Calculated properties

## Si–N bond scission by aqueous HF/H3PO4 in the SiN_x model cluster Si(OH)F2-NHSiH3, extra explicit H2O: 3, etchant: 1 mol/L, preassociated, mechanism: associative
ωB97M-V/SMD//B3LYP-D4 results
remark: this method missed its lab check; ωB97M-V's Si-N barriers are far below those from measured etch rates
gas-phase ΔEel part of the activation Gibbs energy at 25 °C: -55.9 kJ mol⁻¹
solvation contribution to the Gibbs free energy of activation (implicit solvent, 25 °C): 35.2 kJ mol⁻¹
ΔZPVE term in ΔG‡ (25 °C): 5.9 kJ mol⁻¹
thermal enthalpy contribution to ΔG‡ at 25 °C: -0.7 kJ mol⁻¹
contribution of the entropy of activation to ΔG‡ at 25 °C (−TΔS‡): 55.4 kJ mol⁻¹

## aqueous cleavage of the Si-O bond of Si((CH2)3NH2)(OH)2-OSiH3 (a cluster model of a low-k film or a silane's monolayer) by water (helped by H3PO4), associative pathway, 3 additional explicit waters, etchant concentration 1 mol/L
ωB97M-V/SMD//B3LYP-D4 results
remark: this method missed its lab check
gas-phase ΔEel part of the activation Gibbs energy at 25 °C: 83.8 kJ mol⁻¹
solvation contribution to the Gibbs free energy of activation (implicit solvent, 25 °C): -19.1 kJ mol⁻¹
ΔZPVE term in ΔG‡ (25 °C): -6.7 kJ mol⁻¹
thermal enthalpy contribution to ΔG‡ at 25 °C: -4.5 kJ mol⁻¹
contribution of the entropy of activation to ΔG‡ at 25 °C (−TΔS‡): 12.0 kJ mol⁻¹

## aqueous Hf-O scission with HCl as the etching species (Hf(OH)F2-OHf(OH)3 cluster for HfO2), route starting with metal binding of the new group, in 1 M pre-associated etchant with 3 extra explicit solvent waters
ωB97M-V/SMD//B3LYP-D4 results
remark: this method missed its lab check; the metal has fewer neighbors than in many solids, so may react far more easily than its film; the metal may hold too few waters; ωB97M-V's barriers on metals are below measured ones; forms with a further bridge, which can be much lower, were left out
gas-phase ΔEel part of the activation Gibbs energy at 25 °C: 63.7 kJ mol⁻¹
solvation contribution to the Gibbs free energy of activation (implicit solvent, 25 °C): 5.9 kJ mol⁻¹
ΔZPVE term in ΔG‡ (25 °C): -2.7 kJ mol⁻¹
thermal enthalpy contribution to ΔG‡ at 25 °C: -1.1 kJ mol⁻¹
contribution of the entropy of activation to ΔG‡ at 25 °C (−TΔS‡): 2.0 kJ mol⁻¹

## aqueous cleavage of the W-O bond of WO2(OH)-OWO2OH (a cluster model of WO3) by oxalic acid, 3 additional explicit H₂O, etchant at 1 mol L⁻¹, path starting with binding of the new group at the metal center
ωB97M-V/SMD//B3LYP-D4 results
remark: this method missed its lab check; the metal has fewer neighbors than in many solids, so may react far more easily than its film; the metal may hold too few waters; ωB97M-V's barriers on metals are below measured ones; forms with a further bridge, which can be much lower, were left out
gas-phase ΔEel part of the activation Gibbs energy at 25 °C: 37.8 kJ mol⁻¹
solvation contribution to the Gibbs free energy of activation (implicit solvent, 25 °C): 1.8 kJ mol⁻¹
ΔZPVE term in ΔG‡ (25 °C): -1.8 kJ mol⁻¹
thermal enthalpy contribution to ΔG‡ at 25 °C: -0.3 kJ mol⁻¹
contribution of the entropy of activation to ΔG‡ at 25 °C (−TΔS‡): -0.5 kJ mol⁻¹

## cleavage by aqueous HCl of the Ge–N bond in a GeF3-NH2 cluster modeling the oxidized surface of germanium nitride, extra explicit H2O: 3, etchant: 1 mol/L, preassociated, mechanism: associative
ωB97M-V/SMD//B3LYP-D4 results
remark: this method missed its lab check
gas-phase ΔEel part of the activation Gibbs energy at 25 °C: 108.0 kJ mol⁻¹
solvation contribution to the Gibbs free energy of activation (implicit solvent, 25 °C): -15.0 kJ mol⁻¹
ΔZPVE term in ΔG‡ (25 °C): -7.8 kJ mol⁻¹
thermal enthalpy contribution to ΔG‡ at 25 °C: -1.3 kJ mol⁻¹
contribution of the entropy of activation to ΔG‡ at 25 °C (−TΔS‡): 1.9 kJ mol⁻¹

## aqueous reaction of OH⁻ and N(CH3)4⁺ with Si(NH2)(OH)2-NH2 (a model cluster for Si3N4) that breaks the Si–N bond, extra explicit H2O: 3, etchant: 1 mol/L, preassociated, mechanism: associative
ωB97M-V/SMD//B3LYP-D4 results
remark: this method missed its lab check; ωB97M-V's Si-N barriers are far below those from measured etch rates
gas-phase ΔEel part of the activation Gibbs energy at 25 °C: 50.7 kJ mol⁻¹
solvation contribution to the Gibbs free energy of activation (implicit solvent, 25 °C): 10.2 kJ mol⁻¹
ΔZPVE term in ΔG‡ (25 °C): -5.6 kJ mol⁻¹
thermal enthalpy contribution to ΔG‡ at 25 °C: -0.8 kJ mol⁻¹
contribution of the entropy of activation to ΔG‡ at 25 °C (−TΔS‡): 0.8 kJ mol⁻¹

## the aqueous cleavage of the Si-O bond of Si(OSiH3)3-OSiH3 (a cluster model of SiO2) by HF2⁻ with NH4⁺, 3 further explicit waters, etchant at 1 mol/L, its parts already together, associative path
ωB97M-V/SMD//B3LYP-D4 results
remark: this method missed its lab check
gas-phase ΔEel part of the activation Gibbs energy at 25 °C: -31.7 kJ mol⁻¹
solvation contribution to the Gibbs free energy of activation (implicit solvent, 25 °C): 17.0 kJ mol⁻¹
ΔZPVE term in ΔG‡ (25 °C): 7.1 kJ mol⁻¹
thermal enthalpy contribution to ΔG‡ at 25 °C: -5.3 kJ mol⁻¹
contribution of the entropy of activation to ΔG‡ at 25 °C (−TΔS‡): 73.4 kJ mol⁻¹

## the aqueous cleavage of the Al-N bond of AlCl2(H2O)-NHAl(OH)2(H2O) (a cluster model of AlN) by HF with H3O⁺, 3 further explicit waters, etchant at 1 mol/L, its parts already together, a path on which the metal first binds the new group
ωB97M-V/SMD//B3LYP-D4 results
remark: this method missed its lab check; the metal has fewer neighbors than in many solids, so may react far more easily than its film; the metal may hold too few waters; ωB97M-V's barriers on metals are below measured ones; forms with a further bridge, which can be much lower, were left out
gas-phase ΔEel part of the activation Gibbs energy at 25 °C: 83.0 kJ mol⁻¹
solvation contribution to the Gibbs free energy of activation (implicit solvent, 25 °C): -13.3 kJ mol⁻¹
ΔZPVE term in ΔG‡ (25 °C): -8.4 kJ mol⁻¹
thermal enthalpy contribution to ΔG‡ at 25 °C: 1.1 kJ mol⁻¹
contribution of the entropy of activation to ΔG‡ at 25 °C (−TΔS‡): -3.0 kJ mol⁻¹

## aqueous reaction of H2O2 with Ge(GeH3)2(OH)-GeH3 (a model cluster for germanium) that oxidizes the Ge–Ge bond, etchant conc. 1 M, single-step oxidation, 3 added explicit H₂O
ωB97M-V/SMD//B3LYP-D4 results
remark: this method missed its lab check; ωB97M-V's barriers for Ge and SiGe are far above those from measured etch rates
gas-phase ΔEel part of the activation Gibbs energy at 25 °C: 62.6 kJ mol⁻¹
solvation contribution to the Gibbs free energy of activation (implicit solvent, 25 °C): 33.4 kJ mol⁻¹
ΔZPVE term in ΔG‡ (25 °C): 0.7 kJ mol⁻¹
thermal enthalpy contribution to ΔG‡ at 25 °C: 0.3 kJ mol⁻¹

## wet-etch reaction in which aqueous HF2⁻ breaks the Ge-Ge bond of germanium modeled as a Ge(GeH3)(OH)2-GeH3 cluster, 1 explicit waters beyond the reactants, c(etchant) = 1 mol/L, associative
ωB97M-V/SMD//B3LYP-D4 results
remark: this method missed its lab check; with so few waters the barrier may be far off; ωB97M-V's barriers for Ge and SiGe are far above those from measured etch rates
gas-phase ΔEel part of the activation Gibbs energy at 25 °C: -21.9 kJ mol⁻¹
solvation contribution to the Gibbs free energy of activation (implicit solvent, 25 °C): 100.2 kJ mol⁻¹
ΔZPVE term in ΔG‡ (25 °C): -12.4 kJ mol⁻¹
thermal enthalpy contribution to ΔG‡ at 25 °C: 1.4 kJ mol⁻¹
contribution of the entropy of activation to ΔG‡ at 25 °C (−TΔS‡): 45.5 kJ mol⁻¹

## the aqueous cleavage of the P-O bond of PO(OH)2-OPO(OH)2 (a cluster model of phosphosilicate glass) by H3PO4, 3 further explicit waters, etchant at 1 mol/L, associative path
ωB97M-V/SMD//B3LYP-D4 results
remark: this method missed its lab check
gas-phase ΔEel part of the activation Gibbs energy at 25 °C: 107.3 kJ mol⁻¹
solvation contribution to the Gibbs free energy of activation (implicit solvent, 25 °C): -18.6 kJ mol⁻¹
ΔZPVE term in ΔG‡ (25 °C): 9.1 kJ mol⁻¹
thermal enthalpy contribution to ΔG‡ at 25 °C: -3.2 kJ mol⁻¹
contribution of the entropy of activation to ΔG‡ at 25 °C (−TΔS‡): 8.0 kJ mol⁻¹

## aqueous HF–H3O⁺ etching of the Si-O bond of SiF2-O in the ring cluster SiF2O(SiH2O) (model of strained SiO2), extra explicit H2O: 3, etchant: 1 mol/L, preassociated, mechanism: associative
ωB97M-V/SMD//B3LYP-D4 results
remark: this method missed its lab check; rough, as its top isn't a saddle
gas-phase ΔEel part of the activation Gibbs energy at 25 °C: -61.7 kJ mol⁻¹
solvation contribution to the Gibbs free energy of activation (implicit solvent, 25 °C): 40.0 kJ mol⁻¹
ΔZPVE term in ΔG‡ (25 °C): 7.9 kJ mol⁻¹
thermal enthalpy contribution to ΔG‡ at 25 °C: 4.2 kJ mol⁻¹
contribution of the entropy of activation to ΔG‡ at 25 °C (−TΔS‡): 42.8 kJ mol⁻¹